r²SCAN predicts that Si bulk diffusion in W (bcc) (remark: this method missed its lab check) has an energy of substitutional Si above the most favourable Si configuration there of 0.00 eV and a relative energy of the substitutional Si–vacancy pair on W sites, referenced to the most stable Si state there of 3.23 eV. r²SCAN gives Si migration along the Σ9 (114)[1-10] symmetrical tilt grain boundary in fcc Rh (remark: this method missed its lab check) an energy of substitutional Si above the most favourable Si configuration there of 0.00 eV, a relative energy of the substitutional Si–vacancy pair on Rh sites, referenced to the most stable Si state there of 0.93 eV and an E(Si interstitial or interstitialcy) − E(most stable Si state there) of 1.52 eV. GGA-PBEsol gives lattice diffusion of Si in Al (remark: the same calculation in r2SCAN missed its lab check) an energy of substitutional Si above the most favourable Si configuration there of 0.00 eV and a relative energy of the substitutional Si–vacancy pair on Al sites, referenced to the most stable Si state there of 0.71 eV.